Simulation summary

α-cristobalite SiO2(101) with 2.4 OSiMe3 and 2.4 OH per nm², intact adsorbed SiH(NMe2)3, coverage 0.61 per nm² / r2SCAN on r2SCAN+rVV10 geometries (remark: one of several forms of this termination) / adsorbate-induced vacuum level shift relative to the adsorbate-free surface -0.25 eV
hydroxylated monoclinic HfO2(001), with 7.6 bridging OH per nm², adsorbed product of the step O-H* + AlCl3 → O-AlCl2* + HCl, coverage 0.95 per nm² / r2SCAN on r2SCAN+rVV10 geometries (remark: the product may have lower forms) / adsorbate-induced vacuum level shift relative to the adsorbate-free surface 0.86 eV
F-covered Si(100)-p(2×1) with all dimers doubly occupied (one F per dimer Si), reacted AlEt3 (split into C4H10AlF (with F from the slab, on F) and C2H5 (on Si)), adsorbate coverage of 0.85 per nm² / r2SCAN on r2SCAN+rVV10 geometries (remark: other products may be lower) / adsorbate-induced vacuum level shift relative to the adsorbate-free surface -0.72 eV
clean GaN(101̄0), intact adsorbed CO2, adsorbate coverage of 1.01 per nm² / r2SCAN on r2SCAN+rVV10 geometries / adsorbate-induced vacuum level shift relative to the adsorbate-free surface 0.61 eV